Simulation summary

Ni6CrO8 [Fm-3m, #225] | r2SCAN+U+rVV10 | wavenumber of the strongest IR band: 390 cm^-1 | IIR of the most intense line: 2668 km/mol per formula unit | volume-normalised total infrared band strength: 67.26 km/mol per Å³ | strength of the most intense infrared absorption line normalised to the summed strength of all lines: 28 % | highest Γ-point phonon frequency without LO–TO splitting: 613 cm^-1